TlBiTe2 [I41/amd] by r2SCAN+rVV10 -> total magnetic moment per atom 0.00 Bohr magnetons per atom
Rb2MoO2F4 [Ama2] by DFT (r2SCAN) -> total magnetic moment per atom 0.00 Bohr magnetons per atom
NbSeS$_{2}$ [P$\bar{1}$] by r2SCAN+rVV10 -> total magnetic moment per atom 0.00 Bohr magnetons per atom
Rb2CuRhBr6 [R-3] by r2SCAN+rVV10 -> total magnetic moment per atom 0.00 Bohr magnetons per atom
AuBaGe [P6$_{3}$/mmc] by r2SCAN+rVV10 (remark: the magnetic order is undecided) -> total magnetic moment per atom 0.05 Bohr magnetons per atom
BiRa$_{2}$ [I4/mmm] by r2SCAN+rVV10 -> total magnetic moment per atom 0.00 Bohr magnetons per atom
SnCd$_{2}$Br$_{6}$ [P$\bar{3}$1m] by DFT (r2SCAN) -> total magnetic moment per atom 0.00 Bohr magnetons per atom
NaUO3F [R3m] by r2SCAN+rVV10 -> total magnetic moment per atom 0.00 Bohr magnetons per atom